With HSE, we obtain for cubic AsS₃ in I2₁3, no. 199 a calculated minimum direct band gap of 3.15 eV.

With r²SCAN, we obtain for triclinic Sr₅Ta₆O₂₀ (strontium tantalum oxide) in P1̄, no. 2 a ΔHf of -3.30 eV atom⁻¹.

With r²SCAN+rVV10, we obtain for monoclinic (N₂)(N₂O₄) in P2₁/c, no. 14 a density of 1.72 g cm⁻³, an energy relative to competing phases of 15 meV atom⁻¹ and an atomization energy per atom of 3.99 eV atom⁻¹. Experimentally, (N2)(N2O4) (solid, P21/c) has a density of 1.58 g/cm³ (corrected to 0 K).

With r²SCAN, we obtain for trigonal Ti-Ta-Mo compound TiTaMo(112̄0) surface in P3m1, no. 156 a surface formation energy of 2.49 J/m^2.

Calculations on an isolated Cu impurity in hexagonal Ti₂TaC₂N in P6₃/mmc, no. 194 with r²SCAN yield an E_sol(Cu) of 3.12 eV, an enthalpy of solution of Cu at saturation of 3.12 eV, a lattice volume change per dissolved copper atom of 0.7 Å3 and an enthalpy of solution at saturation relative to that from the pure element of 0.00 eV.

With r²SCAN, we obtain for the (01-12) surface of α-AlF3 in R-3c (remark: may be polar) a surface formation energy of 2.74 J/m^2.

Calculations on the (1 0 3) surface plane of tetragonal AcPd₂As₂ (actinium palladium arsenide) in I4/mmm, no. 139 with r²SCAN yield a surface formation energy of 0.66 J/m^2.

Calculations on rhombohedral In₅Se₇ (indium selenide) in R3̄, no. 148 with r²SCAN+rVV10 yield a mean atomic volume of 25.5 Å^3/atom.

With r²SCAN, we obtain for the (2 1 0) surface plane of cubic BiRuS (bismuth ruthenium sulfide) in P2₁3, no. 198 an electron work function of 4.54 eV.

Calculations on monoclinic Ca₂Ag₃AuZr₂O₈ in P2, no. 3 with r²SCAN yield a mean atomic volume of 15.5 Å^3/atom.

Calculations on ScMnB2 in Pnma with r²SCAN yield a magnetic moment per atom of 0.00 μ_B/atom.

With r²SCAN, we obtain for the (1 0 0) surface plane of tetragonal Cu₆NbO₈ (copper niobium oxide) in I422, no. 97 a surface formation energy of 0.50 J/m^2.

With r²SCAN+rVV10, we obtain for the (121) surface of TlReO4 in Pbcn a surface formation energy of 0.25 J/m^2.

With HSE06+D3, we obtain for orthorhombic ordered CdSe₀.₇₅S₀.₂₅ in Pmn2₁, no. 31 a magnetic moment per atom of 0.00 μ_B/atom.

With r²SCAN+rVV10, we obtain for WZ InAs a modulus of rigidity (G) of 28 GPa and a Young's modulus E of 72 GPa. Experiment gives InAs (F-43m) a shear modulus of 28 GPa and a Young's modulus of 76 GPa (polycrystal).

Calculations on orthorhombic Rb₂TiO₃ (rubidium titanium oxide) in Cmcm, no. 63 with r²SCAN yield an electron self-trapping energy of 0.53 eV, an energy of the self-trapped electron level below the conduction band edge of 1.47 eV and an energy level below the CBM of an electron self-trapped on Ti of 1.47 eV.